Calculated properties

SiGe (P3m1, No. 156), uniaxial ε_[0001] = +2%, ε<sub>⊥</sub> = 0 by GGA-PBE -> E<sub>strain</sub> 4.169 meV atom⁻¹, uniaxial stress σ (positive in tension) 3.112 GPa
AuCuSn<sub>8</sub> (C222, No. 21), uniaxial ε_[010] = +1.6%, ε<sub>⊥</sub> = 0 by SevenNet-0 (machine-learned potential) -> E<sub>strain</sub> 1.063 meV atom⁻¹, uniaxial stress σ (positive in tension) 0.838 GPa
rock-salt NaF (Fm-3m), -2% uniaxial strain along [110] by vdW-DF-cx -> E<sub>strain</sub> 1.161 meV atom⁻¹, uniaxial stress σ (positive in tension) -1.408 GPa
Ni<sub>4</sub>SiGeO<sub>8</sub> (F-43m, No. 216), ε<sub>biax</sub> = -3% in the (001) plane by CHGNet 0.3.0 (machine-learned potential) -> E<sub>strain</sub> 12.06 meV atom⁻¹, avg. in-plane stress (+ = tension) -6.816 GPa
Ga3AlAs4 (Amm2), +2.25% shear strain between [100] and [010] by GGA-PBEsol -> E<sub>strain</sub> 1.012 meV atom⁻¹, shear component of the stress tensor 0.644 GPa
ZrSn<sub>3</sub>S<sub>6</sub>Te<sub>2</sub> (Cm, No. 8), ε<sub>biax</sub> = +3.6% in the (001) plane by GGA-PBE (remark: doubtful) -> E<sub>strain</sub> 7.984 meV atom⁻¹
zinc-blende HfN, ε<sub>biax</sub> = +2.4% in the (001) plane by PET-MAD-S 1.6 (machine-learned potential) -> E<sub>strain</sub> 12.75 meV atom⁻¹, avg. in-plane stress (+ = tension) 5.774 GPa
monoclinic tungsten titanium molybdenum telluride (WTiMo2Te8) (Cm), ε_biax = +1.5% in the (100) plane, all other strains zero by rev-vdW-DF2 (remark: doubtful) -> E<sub>strain</sub> 4.588 meV atom⁻¹
GaAlAsBi (Pmm2, No. 25), ε_[001] = +2%, uniaxial by r²SCAN -> E<sub>strain</sub> 2.135 meV atom⁻¹, uniaxial stress σ (positive in tension) 1.309 GPa
SnSi3Ge4 (P3m1), +1% biaxial strain in the (11-20) plane by PET-OMat-S (machine-learned potential) -> E<sub>strain</sub> 2.042 meV atom⁻¹, avg. in-plane stress (+ = tension) 1.370 GPa
Sn<sub>3</sub>GeO<sub>8</sub> (C2/m, No. 12), uniaxial ε_[010] = -2.4%, ε<sub>⊥</sub> = 0 by PET-OMat-S (machine-learned potential) -> E<sub>strain</sub> 8.980 meV atom⁻¹, uniaxial stress σ (positive in tension) -10.34 GPa
In<sub>2</sub>GaAlO<sub>6</sub> (P-6m2, No. 187), ε<sub>biax</sub> = -3% in the (0001) plane by DFT-LDA -> E<sub>strain</sub> 25.46 meV atom⁻¹, avg. in-plane stress (+ = tension) -13.03 GPa